Calculated properties

compound & symmetry & case & theory & remark & result \\
\hline
Au$_{2}$BaSiSe$_{2}$Te$_{2}$ & C2 & - & GGA-PBEsol & - & effective mass of electrons 0.44 m0 \\
Au$_{2}$ThK$_{2}$Te$_{4}$ & C2/m & - & r2SCAN50 & - & calculated direct gap E$_{g}$,dir 3.163 eV \\
Ti2RhNi & P4/mmm & on the lattice of Sc2RhNi & GGA-PBEsol & - & average nearest-neighbor distance 2.719 Å; average of the 8 shortest interatomic distances from the Ti site 2.734 Å \\
RuYSi & P4/nmm & - & GGA-PBEsol & - & enthalpy of formation -0.9 eV atom⁻¹ \\
ordered Ga$_{2.5}$Al$_{0.5}$NP$_{2}$ & P3m1 & +1.6% biaxial strain in the (11-20) plane, other dimensions held & r²SCAN & - & strain energy per atom 6.607 meV atom⁻¹; average in-plane stress (σ$_{xx}$ + σ$_{yy}$)/2 (tensile > 0) 3.724 GPa \\
ordered Ga$_{0.375}$Al$_{0.625}$As$_{0.5}$P$_{0.5}$ & R3m & - & r2SCAN+D3(BJ) & - & calculated bandgap 1.4 eV \\
Sn$_{2}$Ni$_{3}$Ag$_{2}$ & R-3m & - & HSE & - & average DOS within approximately ±0.2 eV of the Fermi level 0.338 states/eV per atom \\
CrB-type ScSi & - & at 2.5 GPa & r²SCAN & without LO-TO splitting & highest phonon wavenumber at q = 0 (without LO–TO splitting) 408 cm⁻¹ \\